Simulation summary

At the hybrid DFT (HSE06) level, ZrTiN2 (space group P-3m1) shows a formation energy of -1.7 eV/atom.